Simulation summary

When the initial uptake of MoCl5 after the inhibitor bis(dimethylamino)dimethylsilane (100 Pa; a full layer wherever it stays) on bare Ru(0001) vs. a-SiO2 (4.1 OH/nm²) (precursor pressure of 10 Pa) is calculated with transition-state theory on rev-vdW-DF2//r²SCAN+rVV10 (no better than guessing on published processes) (remark: this method missed its lab check on sticking probabilities; first steps on ideal surfaces, not a film's selectivity; one patch of a glass that a learned potential made; the slab has a lower form; this approach missed its lab check on selectivity; uptake on Ru(0001) is rough), the log10 of the Ru(0001)/SiO2 uptake rate ratio at 250 °C is 9.2.